Calculated properties

Q: What does rev-vdW-DF2 give for an ordered monolayer of the phosphonic acid C12H24F3O3P (R-PO(OH)2 → RPO3H* + ½ H2, R = 12,12,12-trifluorododecyl) on pristine (111) facet of Cu (3.04 molecules per nm², 1 per cell) (remark: this kind of calculation missed its lab check; such changes were mostly too negative)?
A: The Φ_coated − Φ_uncoated is -0.34 eV.

Task: estimate the BEEF-vdW on rev-vdW-DF2 geometries result for an ordered monolayer of the thiol C10H5F17S (R-SH → RS* + H*, R = 1H,1H,2H,2H-perfluorodecyl, H* on a surface anion) on pristine (111) face of Cu2O (3.23 molecules per nm², 1 per cell) (remark: this kind of calculation missed its lab check; such changes were mostly too negative; a non-stoichiometric surface may be more stable; includes a rearrangement of the surface).
Answer: coating-induced vacuum level shift without band bending -0.43 eV

Q: What does optB88-vdW on rev-vdW-DF2 geometries give for an ordered monolayer of the carboxylic acid C5H10O2 (R-COOH → RCOO* + H*, R = butyl, H* on a surface anion) on bare (101)-oriented anatase TiO2 substrate (2.58 molecules per nm², 1 per cell) (remark: this kind of calculation missed its lab check; such changes were mostly too negative)?
A: The coating-induced vacuum level shift without band bending is -1.30 eV.

Q: What does r²SCAN+rVV10 on rev-vdW-DF2 geometries give for an ordered monolayer of the carboxylic acid C13H26O2 (R-COOH → RCOO* + H*, R = dodecyl, H* on a surface anion) on pristine m-HfO2(001) (3.79 molecules per nm², 1 per cell) (remark: this kind of calculation missed its lab check; such changes were mostly too negative; includes a rearrangement of the surface)?
A: The coating-induced vacuum level shift without band bending is -1.85 eV.